[RPBE on r²SCAN geometries] Pd at an Ti site in a-TiN, averaged over sites (remark: not checked against measurements; a learned potential made the glass): E_sub (vs. bulk Pd and bulk Ti) = 2.89 eV
[r²SCAN+rVV10//rev-vdW-DF2] SiI3OC(CH3)(CHC(CH3)(O))* → acac* + SiI3* on the Si-terminated IrSi(011) surface (b < a < c), acac: acetylacetonate (remark: the same calculation in rev-vdW-DF2 missed its lab check; only an estimate, as no saddle converged; further bonds break past the saddle): ETS − E(gas-phase reactant) = -1.90 eV
[r²SCAN+rVV10//rev-vdW-DF2] Ta(CH3O) adsorbed on the nitrogen-terminated (10-11) face of epsilon-phase TaN (remark: the same calculation in rev-vdW-DF2 missed its lab check): formation energy taking Ta(s), CH4(g), H2O(g) and H2(g) as the reference states = 0.03 eV
[ωB97X-D3(BJ)] gaseous InF3(NCMe)⁻, doublet, in loosely held pieces, anion of: (acetonitrile)trifluoroindium: zero-point energy = 1.393 eV
[rev-vdW-DF2] atomic H on O-precovered Ir(111) (5.8 O/nm²), periodic surface cell of 1.03 square nanometres: minimum adsorbate–surface H–Ir distance = 1.60 angstrom
[r²SCAN+rVV10 + spin-orbit coupling] Bi_Sn defect in a free-standing 1T-SnS2 monolayer (remark: such values missed their lab check): transition level ε(0/1-) measured from the VBM = 1.10 eV, transition level ε(0/1-) measured down from the CBM = 0.86 eV, ε(0/-1) vs. vacuum = -6.02 eV
[DFT (LDA)] wurtzite Ga0.75Sc0.25N with Y on 4.17% of the cation sites, stress-free, one quasi-random Ga34Sc12Y2N48 cell, single domain (remark: not checked against measurements): second-order elastic constant C11 = 289 GPa, second-order elastic constant C12 = 146 GPa, second-order elastic constant C13 = 125 GPa, second-order elastic constant C33 = 243 GPa, second-order elastic constant C44 = 75 GPa
[rev-vdW-DF2] CH3C(CH3)NH adsorbed on Mo(111): ΔE_ZPE upon adsorption = -0.03 eV, adsorbate net charge from Bader charge analysis = -0.83 e, ΔΦ_ads at an area of 1.2 nm² per adsorbate = -0.46 eV, highest harmonic wavenumber of the adsorbate = 3304 1/cm
[r²SCAN + spin-orbit coupling] RhPb2 (space group I4/mcm, tetragonal), r2SCAN-optimized geometry: mean Fermi velocity vF = 5.38 ×10⁵ m/s
[r²SCAN ΔSCF] InGaZnO4 in the amorphous state, Ga atom (neighbours O at 1.91, 1.93, 2.05, 2.07 and 2.13 Å; H at 1.62 Å; nearest metal In at 2.97 Å; 1.62 Å from the defect) at an O vacancy holding one H (charge -1; as H on metal; the missing O was bonded to 3 In and 1 Ga; nearest metals In at 1.6 Å, In at 1.8 Å, In at 2.2 Å, Zn at 3.5 Å and Ga at 3.6 Å) (remark: not checked against measurements; a learned potential made the glass; metals trap two of the electrons, and in HSE06 such forms are almost never as stable as charge +1; without the cell's charged background, about 0.2 eV higher per unit of positive charge): Ga 2p BE shift vs. mean Ga BE of the defect-free film = -0.41 eV
[DFT-r2SCAN] HfO2 in the tetragonal P42/nmc structure with Y replacing 6.25% of the cations, charge-balanced by vacancies on 1.56% of the O sites, polar-phase (001) in-plane lattice, ε∥ = +3%, this phase in its lowest-energy epitaxial orientation, single quasirandom Hf30Y2O63 supercell (remark: not checked against measurements; the tetragonal cell is distorted, and is tetragonal only on average): mean high-frequency relative permittivity = 4.46
[r²SCAN+rVV10] Ru(0001) whose terrace holds 4.0 F atoms per nm², etch step *RuF4 + *F → RuF5(g) (the Ru is an adatom, and takes F from the terrace), in-plane supercell area: 1.01 nm2 (remark: the initial surface has a lower form; the open-shell product is less sure): zero-point energy correction to the reaction energy, products separated = 0.01 eV
[DD-r²SCAN] monoclinic HfO2 (space group P2_1/c, monoclinic), Pd dopant on a Hf site (Pd_Hf), M_tot = 1 μ_B at q = -1, M_tot = 0 μ_B at q = -2, metastable state at q = -2 (remark: a lower electronic state was found; such values missed their lab check): vertical transition energy for radiative electron capture, initial charge state -1 = 1.63 eV, vertical photoionization energy for electron emission from charge state -2 = 3.85 eV
[r²SCAN with HSE06 band edges + a polaron self-interaction correction] polar orthorhombic ZrO2, La dopant on a Zr site (La_Zr) (remark: less sure for a partly filled d or f shell; a charge may not be stable; the host's gap may be too narrow; this method missed its lab check): transition level ε(1+/0) measured from the VBM = 0.86 eV, transition level ε(1+/0) measured down from the CBM = 4.64 eV, transition level ε(0/1-) measured from the VBM = 0.88 eV, transition level ε(0/1-) measured down from the CBM = 4.62 eV
[DFT-r2SCAN] Cu (space group Fm-3m, cubic), free-standing 1.86 nm thick (111) film, thickness: 9 atomic layers, top-side adsorbate: ordered N at 9 atoms/nm², temperature: 300 K, transport direction: [10-1], partitioning: atomic-sphere projection (remark: the adsorbed layer is unstable against desorbing as molecules): G_ads/G_total (ballistic, adsorbed N) = 6.3 %, relative contribution of atomic layer 1 from the top to the ballistic conductance = 10.5 %, relative contribution of atomic layer 2 from the top to the ballistic conductance = 8.6 %, relative contribution of atomic layer 3 from the top to the ballistic conductance = 10.9 %, relative contribution of atomic layer 4 from the top to the ballistic conductance = 10.5 %, relative contribution of atomic layer 5 from the top to the ballistic conductance = 10.6 %
[harmonic transition-state theory on r²SCAN+rVV10//rev-vdW-DF2] CCHCHC_ad → CHCHC_ad + Cad step on the Al-terminated γ-TiAl(110) slab (remark: the same calculation in rev-vdW-DF2 missed its lab check on barriers; the slab's lower magnetic state isn't used): decadic logarithm of the forward rate coefficient in s⁻¹ at 200 °C = -3.3, decadic logarithm of the forward rate coefficient in s⁻¹ at 300 °C = -0.5, decadic logarithm of the forward rate coefficient in s⁻¹ at 400 °C = 1.5, log10 kb (s⁻¹ per site, unit coverages) at 300 °C = 2.6